When the reaction O-H* + MoCl5 → O-MoCl4* + HCl at a full inhibitor layer of hexanethiol (bound by HexSH + OH* → C6H13S* + H2O; 4.5 per nm²), less one molecule per cell, on amorphous Al₂O₃ surface bearing 7.2 OH groups per nm² (in-plane cell area 1.11 nm²) is calculated with rev-vdW-DF2//r²SCAN+rVV10 (remark: not checked against measurements; one patch of a glass that a learned potential made; the slab has a lower form), the transition-state energy (relative to the separated reactants) is 0.77 eV, the activation barrier (from the adsorbed state) is 1.49 eV, the shift of the transition-state energy by the inhibitor (inhibited less uninhibited surface, each at its best site) is 1.79 eV, the reaction energy (from the separated reactants to the adsorbed products) is -0.19 eV and the reaction energy (from the separated reactants to the separated products) is 0.10 eV.
When the MoCl₅···Si(OCH₃)(OSiH₃)₃ reactant complex on the gas-phase pathway to Mo(CH₃O)Cl₄ + SiCl(OSiH₃)₃ (doublet; second reactant: a molecular model of a methoxy group; surface modeled: silica) is calculated with PW6B95-D3(BJ)//ωB97X-D3(BJ) (remark: not checked against measurements), the enthalpy at 298 K relative to the separated reactants is -73.5 kJ/mol.
When a nitrogen-for-oxygen substitution complexed with an oxygen vacancy in wurtzite zinc(II) oxide (charge 0, spin 1/2, about Cs symmetry, nucleus: N with 4 Zn at 1.87 to 1.96 Å, part of the defect, 4.55 Å from the atom with the most spin) is calculated with r²SCAN on HSE06 geometries (remark: this charge is never the stable one), the quadrupole coupling eQVzz/h of ¹⁴N is 0.99 MHz and the net spin on the atom (in its Voronoi cell) is 0.077 electrons.
When the electron-impact cleavage of gaseous [CuCl]2 into the monomer cation CuCl⁺, a neutral CuCl monomer and 2 outgoing electrons is calculated with PBE0-D3(BJ)//ωB97X-D3(BJ) (remark: not checked against measurements), the thermochemical threshold energy at 0 K is 12.14 eV.